First-principles data

orthorhombic KH₂AsO₄ by r2SCAN => magnetic moment per atom 0.00 μ_B/atom
CsBaBr3 (R3c) by r2SCAN+rVV10 => magnetic moment per atom 0.00 μ_B/atom
FeCrO3 (R3c) by r2SCAN => magnetic moment per atom 0.00 μ_B/atom
Sn₅GaCo₃ (C2/m) by r2SCAN => magnetic moment per atom 0.13 μ_B/atom
Al₁₂FeMn (Amm2) by r2SCAN => magnetic moment per atom 0.00 μ_B/atom
MnTbGe (Pnma) by r2SCAN (remark: 4f moments left out) => magnetic moment per atom 0.00 μ_B/atom
Pd₆YNaO₈ (Pm-3) by r2SCAN => magnetic moment per atom 0.00 μ_B/atom
Ti4CrC4 (I4/m) by r2SCAN => magnetic moment per atom 0.00 μ_B/atom
cubic BiLi₃ by HSEsol => magnetic moment per atom 0.00 μ_B/atom
AgCu2SbTe4 (I-4) by r2SCAN+rVV10 => magnetic moment per atom 0.00 μ_B/atom
RuCoMn₆ (C2/m) by r2SCAN (remark: the magnetic order is undecided) => magnetic moment per atom 0.00 μ_B/atom
Ba2In2O5 (Ima2) by r2SCAN => magnetic moment per atom 0.00 μ_B/atom
Ni₂CoTa (Pmmn) by r2SCAN => magnetic moment per atom 0.00 μ_B/atom
CuP₂Se (Pbca) by r2SCAN => magnetic moment per atom 0.00 μ_B/atom
Nowotny–Juza ZnLiP by LAK => magnetic moment per atom 0.00 μ_B/atom
LiC₃O₃N₃H₃Cl (R3m) by r2SCAN => magnetic moment per atom 0.00 μ_B/atom
chalcopyrite ZnSiP₂ (I-42d) by r2SCAN+rVV10 => magnetic moment per atom 0.00 μ_B/atom
Ni₃Li₅N₃ (P-62m) by r2SCAN => magnetic moment per atom 0.00 μ_B/atom
ScNi2Ge3 (I4/mmm) by PBEsol => magnetic moment per atom 0.00 μ_B/atom
Cu₆BaAs₂ (P4/mmm) by optB86b-vdW => magnetic moment per atom 0.00 μ_B/atom
V₃AsTe₃ (P6₃/m) by r2SCAN+rVV10 => magnetic moment per atom 0.00 μ_B/atom
CaSnF6 (Fm-3m) by r2SCAN => magnetic moment per atom 0.00 μ_B/atom
Si₂BP (I-42d) by r2SCAN+rVV10 => magnetic moment per atom 0.00 μ_B/atom
ScCuS₂ (P3m1) by r2SCAN+rVV10 => magnetic moment per atom 0.00 μ_B/atom
IrCoCa₂O₆ (P2₁/c) by HSE06 => magnetic moment per atom 0.00 μ_B/atom
MoTi₄C₅ (I4/m) by r2SCAN => magnetic moment per atom 0.00 μ_B/atom
Rh₃FeZr₈ (C222) by r2SCAN (remark: the magnetic order is undecided) => magnetic moment per atom 0.19 μ_B/atom
CdLiAs (P4/nmm) by r2SCAN => magnetic moment per atom 0.00 μ_B/atom
Gd4CoCd (F-43m) by r2SCAN => magnetic moment per atom 0.00 μ_B/atom
Mo₂ZnCuO₈ (P1) by r2SCAN+U (remark: the magnetic order is undecided) => magnetic moment per atom 0.08 μ_B/atom
Ti9C2N4 (P-3c1) by r2SCAN => magnetic moment per atom 0.00 μ_B/atom
CrCoLiO₄ (Imma) by r2SCAN+U => magnetic moment per atom 0.00 μ_B/atom